We ran PET-MAD-S 1.6 (machine-learned potential) on Ta₂GaC (space group R3m) and found that its formation energy is -0.6 eV/atom.
When Cu₂Si (space group Immm) is calculated with r2SCAN, the formation energy is 0.0 eV/atom.
We ran HSE06 on YScCSe (space group P3̄m1) and found that its formation energy is -1.3 eV/atom.
When KBaP (space group F4̄3m) is calculated with SCAN, the formation energy is -0.9 eV/atom.
We ran r2SCAN+SOC on Bi₃AsS₂Se₄ (space group Cm) (remark: doubtful: it includes the strain energy of another functional's geometry) and found that its formation energy is -0.2 eV/atom.
When CaPb₂Br₅Cl (space group Cm) is calculated with r2SCAN+rVV10, the formation energy is -1.7 eV/atom.
When CrNi₃S₄ (space group P4̄3m) is calculated with HSE06, the formation energy is -0.4 eV/atom.
We ran HSE06 on Rh₅CuAl₄ (space group P4/mmm) (remark: doubtful: it includes the strain energy of another functional's geometry) and found that its formation energy is -1.1 eV/atom.
We ran PBEsol on OsBi₂ (space group Pnnm) and found that its formation energy is 0.4 eV/atom.
When ordered TaSi₀.₅Ge₀.₅ (space group Cmmm) is calculated with PET-OMat-S (machine-learned potential), the formation energy is -0.1 eV/atom.
When Rb6OTe2 (space group P-3m1) is calculated with PBEsol, the formation energy is -1.0 eV/atom.
We ran WC on Ca6GeO8 (space group Fm-3m) (remark: doubtful: it includes the strain energy of another functional's geometry) and found that its formation energy is -2.8 eV/atom.